Simulation summary

* Li2PbSiSeS3 in Cm: r2SCAN calculated smallest same-k valence-to-conduction gap with SOC 1.68 eV
* Ra2IBrF2 in P4mm: r²SCAN+rVV10 calculated smallest same-k valence-to-conduction gap with SOC 4.68 eV